Calculated properties

* Bi4Se4I3Br [Cm]: r2SCAN+D3(BJ) hole mass (harmonic mean over directions) 2.550 m_e, highest zone-centre vibration of the computed cell 178.7 cm⁻¹, energy of mixing from BiSeI and BiSeBr in the P21/m structure 1.690 meV/atom
* CdAgCsSe₂ [Cmme, no. 67]: DFT-r2SCAN hole mass (harmonic mean over directions) 0.853 m_e, highest zone-centre vibration of the computed cell 238.0 cm⁻¹
* TaCuAuAgTe₄ [P222, no. 16]: DFT-PBEsol hole mass (harmonic mean over directions) 0.378 m_e, shear modulus (Hill average) 16.55 GPa, Young's modulus (Hill average) 41.72 GPa, Poisson's ratio (Hill average) 0.261, longitudinal speed of sound in a polycrystal 2.576 km/s
* MgCaSrAsP [Cmc2₁, no. 36]: GLLB-SC hole mass (harmonic mean over directions) 0.455 m_e